Calculated properties

- tetragonal titanium tantalum antimonide Ti5TaSb2 (P-4m2, #115), neutral Sb monovacancy, 32 atoms per supercell, pure elements as reference: r²SCAN defect formation energy 4.50 eV
- orthorhombic intermetallic V3Rh5 (Amm2, #38), neutral antisite vanadium on the Rh sublattice (site 3 of 3), Rh-rich case, periodic cell with 32 atoms: r²SCAN defect formation energy 1.94 eV
- tetragonal intermetallic NbCo4Al5 (P4/mmm, #123), neutral antisite Co on the Al sublattice (site 1 of 3), 40 atoms per supercell, pure elements as reference: AM05 (remark: doubtful: it includes the strain energy of another functional's geometry) defect formation energy 2.08 eV
- monoclinic Nb1 S7 Se1 W3 (Cm, #8), neutral S monovacancy (site 6 of 7), 24 atoms per supercell, pure elements as reference: vdW-DF3-opt1 (remark: doubtful: it includes the strain energy of another functional's geometry) defect formation energy 3.17 eV
- Zn2SSe (Pm), neutral Zn vacancy (site 2 of 6), 24-atom cell, from the pure elements: SevenNet-l3i5 (machine-learned potential) defect formation energy 3.50 eV
- triclinic Ge4 Mo9 Si2 W1 (P1, #1), neutral antisite W on the Mo sublattice (site 2 of 8), 32 atoms per supercell, pure elements as reference: PBEsol defect formation energy 0.45 eV
- scandium telluride ScTe3, neutral Sc monovacancy in a sheet, Sc-rich case, periodic cell with 32 atoms: mBEEF (remark: doubtful: it includes the strain energy of another functional's geometry) defect formation energy 4.73 eV
- tetragonal silver gallium aluminum selenide Ag2GaAlSe4 (I-4, #82), neutral antisite Ag on the Ga sublattice, 32 atoms per supercell, pure elements as reference: revTPSS (remark: doubtful: it includes the strain energy of another functional's geometry) defect formation energy 2.68 eV
- tetragonal N1 O2 Sr1 Ta1 (P4mm, #99), neutral Sr monovacancy, 30 atoms per supercell, pure elements as reference: r²SCAN (remark: doubtful: it includes the strain energy of another functional's geometry) defect formation energy 7.61 eV
- In4GaAl3Sb8 (Fmm2), neutral In-on-Al antisite (site 1 of 2), 32-atom cell, from the pure elements: PET-OMAD-S (machine-learned potential) defect formation energy 0.08 eV
- KCu4S3 (P4/mmm), neutral S interstitial, 32-atom cell, from the pure elements: PBEsol defect formation energy 1.41 eV
- orthorhombic Ge1 Si1 Ti1 (Fdd2, #43), neutral Ti monovacancy, 36 atoms per supercell, pure elements as reference: SCAN (remark: doubtful: it includes the strain energy of another functional's geometry) defect formation energy 3.80 eV
- trigonal Pt3 S1 Se9 Sn2 (P3m1, #156), neutral Se monovacancy (site 3 of 9), 45 atoms per supercell, pure elements as reference: MACE-MPA-0+D3(BJ) (machine-learned potential) defect formation energy 2.09 eV
- AuInCr4S8 (F-43m), neutral Cr vacancy, 28-atom cell, from the pure elements: PET-OMat-S (machine-learned potential) defect formation energy 3.30 eV
- InGaAlSb3 (Pm), neutral In vacancy (site 2 of 2), 48-atom cell, from the pure elements: PBEsol (remark: doubtful) defect formation energy 1.53 eV
- monoclinic strontium calcium silicide Sr9CaSi6 (C2/m, #12), neutral Sr monovacancy (site 2 of 3), 32 atoms per supercell, pure elements as reference: HSE06 (remark: doubtful: it includes the strain energy of another functional's geometry) defect formation energy 2.29 eV
- hexagonal intermetallic Mg3Ga (P-6m2, #187), neutral H interstitial defect, Mg-rich case, periodic cell with 48 atoms: HSE06 (remark: doubtful: it includes the strain energy of another functional's geometry) defect formation energy 0.20 eV
- trigonal Mo3 S5 Se1 (P3m1, #156), neutral antisite Mo on the S sublattice (site 3 of 5), 36 atoms per supercell, pure elements as reference: optB88-vdW (remark: doubtful: it includes the strain energy of another functional's geometry) defect formation energy 5.23 eV
- monoclinic copper gallium tin oxide CuGaSn3O8 (Cm, #8), neutral antisite Cu on the Sn sublattice (site 1 of 2), 26 atoms per supercell, pure elements as reference: PBEsol defect formation energy 3.11 eV
- tetragonal intermetallic YCuIn5 (P4/mmm, #123), neutral Y self-interstitial, 28 atoms per supercell, pure elements as reference: r²SCAN defect formation energy -0.63 eV
- MgB (R-3m), neutral B interstitial, 52-atom cell, B-rich: r²SCAN defect formation energy 1.87 eV
- orthorhombic silver tin selenide Ag2SnSe3 (Fdd2, #43), neutral Ag monovacancy (site 3 of 3), 24 atoms per supercell, pure elements as reference: r²SCAN defect formation energy 0.74 eV
- triclinic Pb6 S2 Se3 Te1 (P-1, #2), neutral Se monovacancy (site 2 of 2), 36 atoms per supercell, pure elements as reference: PBEsol defect formation energy 2.16 eV
- CaCu2Al (P63/mmc), neutral Cu vacancy, 32-atom cell, from the pure elements: PBEsol defect formation energy 0.91 eV